DFT results

SCAN run on NbSeS (R-3m, #166) finished: density of states within about 0.2 eV of the Fermi level = 0.614 states/eV per atom